First-principles data

When orthorhombic Rh2CoPt3 in No. 65 is calculated with SevenNet-l3i5 (machine-learned potential), the elastic Debye temperature θ_D is 313.6 K.
When Ba2Ag2BiSb in P-6m2 (1 + 1 superlattice) is calculated with DFT (r2SCAN), the incompressibility is 41 GPa.
We ran hybrid DFT (HSE06) on rhombohedral Cs2BiSbS4 in No. 160 (1 + 1 superlattice) and found that its density ρ is 5.035 g/cm³, its mean nearest-neighbour distance is 2.981 angstrom, its cell parameter a is 4.127 angstrom, its c is 48.63 angstrom, its average distance from Bi to its 6 nearest neighbors is 2.845 angstrom and its average distance from Sb to its 6 nearest neighbors is 2.802 angstrom.
We ran hybrid DFT (HSE06) on monoclinic MgCdScN in No. 10 (1 + 1 superlattice) and found that its average DOS within approximately ±0.4 eV of the Fermi level is 0.359 states/eV per atom.
We ran DFT (r2SCAN) on tetragonal Y3Ru2Zn in No. 123 and found that its cell parameter a is 3.427 angstrom, its c is 10.56 angstrom, its density ρ is 7.153 g/cm³, its mean nearest-neighbour distance is 2.952 angstrom and its average distance from Zn to its 14 nearest neighbors is 3.259 angstrom.
When hexagonal Nb2SiB in No. 194 is calculated with DFT-PBEsol, the power reflection coefficient at 589 nm is 48.13 %, the index of refraction n for 589 nm light is 3.699, the extinction coefficient κ (λ = 589 nm) is 2.539, the index of refraction n for 193 nm light is 1.720 and the extinction coefficient κ (λ = 193 nm) is 2.304.
When TiNiGeSi in Pm is calculated with DFT (LDA), the average DOS within approximately ±0.4 eV of the Fermi level is 0.577 states/eV per atom.
We ran DFT (LDA) on YGe2 in P6/mmm and found that its average DOS within approximately ±0.4 eV of the Fermi level is 0.455 states/eV per atom.
When trigonal Ca6Sn2O in No. 164 is calculated with DFT (r2SCAN), the cell volume per atom is 26.5 Å^3/atom.
We ran RPA@r2SCAN on tetragonal NbMo2Al in No. 123 and found that its ΔH_f is -0.08 eV per atom.
When CaCo2Ga2 in Fddd is calculated with r2SCAN+rVV10, the average DOS within approximately ±0.4 eV of the Fermi level is 0.604 states/eV per atom.
When orthorhombic CsRbCu2SSe in No. 38 (1 + 1 superlattice) is calculated with DFT (r2SCAN), the theoretical electronic band gap is 1.74 eV.